Calculated properties

[HSE06 on r2SCAN+rVV10 geometries] a free-standing (011) film of 4 cation layers cut from polar orthorhombic (Pca21) HfO2, polar axis c, bare (remark: not checked against measurements; it may have no barrier to the lower form; only metastable; the k-mesh can miss a band edge): electron affinity from the bulk CBM at the positive polar surface = 0.81 eV, electron affinity (EA) based on the bulk conduction band edge, on the face with negative polarisation charge = 1.53 eV
[one-shot HSE06 on r2SCAN+rVV10 orbitals and geometries] T-phase (P42/nmc) ZrO2 (110) film with 6 layers of metal ions and vacuum on both sides, Miller indices referred to a 3.6 × 3.6 × 5.2 Å cell, 1 H2O adsorbed per 26 Å² surface cell on each side (remark: not checked against measurements; it may have no barrier to the lower form; sensitive to the arrangement of H; only metastable; the k-mesh can miss a band edge): electron affinity (EA) from the bulk conduction band minimum, higher-vacuum-level face = 2.12 eV, bulk-based EA of the surface with the lower E_vac = 2.04 eV
[HSE06 on r2SCAN+rVV10 geometries] free-standing (001) slab of monoclinic (P21/c) Hf0.5Zr0.5O2 with 6 cation layers, hafnium and zirconium occupying alternate planes, 2 NH3 added to each face of the 27 Å² cell (remark: not checked against measurements; the lowest empty level may be a vacuum state; sensitive to the arrangement of H; the k-mesh can miss a band edge): electron affinity of the surface with the higher vacuum level = 0.84 eV, lower-vacuum-level-side electron affinity = 0.66 eV, calculated bandgap energy (counting any surface states) = 4.19 eV